Calculated properties

## monoclinic hafnium oxide (P21/c), In(Hf)–Ta(Hf) pair, charge +1, spin 1/2, about C1 symmetry, nucleus: O with 2 Hf at 2.14 to 2.23 Å and 1 In at 2.20 Å, with the most spin
HSE06 results
p contribution to the site's PAW-sphere spin magnetisation: 0.668 electrons